Calculated properties

tetragonal Ta₃Pd₂ [I4/mmm, tetragonal] by EAM (force field) -> C44 82.58 GPa, Poisson's ratio from the Hill-averaged bulk and shear moduli 0.366